| Crystal | Space group | Theory | Bulk modulus [GPa] |
|---|---|---|---|
| SrWAs₃ | C2/m | PET-OMAD-S (machine-learned potential) | 40 |
| RuSbP | Pmn2₁ | SevenNet-l3i5 (machine-learned potential) | 142 |